Calculated properties

Calculations on Sr₂CuSi(0001) [R3m] with r2SCAN+rVV10 yield a surface energy of 0.44 J/m². With r2SCAN meta-GGA, we obtain for LaHfZr₄GeNbO₁₆(001) [P2₁] a surface energy of 0.94 J/m². With r2SCAN+rVV10, we obtain for TiTe₃(102̄) [P2₁/m] a surface energy of 0.26 J/m². Calculations on Ti₂Ta₂O₉(111̄) [C2/m] with r2SCAN meta-GGA yield a surface energy of 0.76 J/m². Calculations on BaPd₅(101̄0) [P6/mmm] with r2SCAN meta-GGA yield a surface energy of 1.27 J/m². Calculations on PbSn₃O₈(010) [P2] with r2SCAN+rVV10 yield a surface energy of 1.56 J/m². Calculations on NiAs-type MgPo(202̄1) with r2SCAN+rVV10 yield a surface energy of 0.51 J/m². With r2SCAN meta-GGA, we obtain for Cs₃VSe₄(010) [Pnma] a surface energy of 0.18 J/m².